Calculated properties

Q: What does PET-OMat-S (machine-learned potential) give for Mn₂Fe₄MgZnN₂ in I4/mmm?
A: The volume per atom is 11.1 A^3/atom.

Q: What does r2SCAN-L give for ScTaRuFe in F4̄3m (remark: doubtful: it includes the strain energy of another functional's geometry)?
A: The E_form is -0.37 eV/atom.

Q: What does GGA-PBEsol give for the (001) face of Ba₂InO₄ in I4/mmm (13.1 Å thick film)?
A: The calculated VBM–CBM gap is 0.00 eV.

Task: estimate the GGA-PBEsol result for Cs₂AgCl₇ in I4/mmm (remark: without LO-TO splitting).
Answer: highest Γ-point phonon frequency 352 cm^-1

Q: What does HSE06 hybrid DFT give for VNbO₄ in C2/c?
A: The highest spin magnetic moment among all atomic sites is 1.622 μ_B.

Task: estimate the HSE06 hybrid DFT result for Zn3GeTe2F6 in C2.
Answer: calculated largest eigenvalue gap in the neighborhood of the Fermi level 2.869 eV and calculated occupied-unoccupied gap 2.869 eV

Task: estimate the r2SCAN meta-GGA result for a neutral Sn-on-Mg antisite in Mg2YSnN in P4/mmm (30-atom cell).
Answer: electronic density of states near the Fermi level (within about 0.4 eV) 0.118 states/eV per atom

Q: What does r2SCAN meta-GGA give for a Cd_Pd center in Pt₅Pd in P4/mmm (1 of 4 replaced)?
A: The substitution energy is -0.95 eV.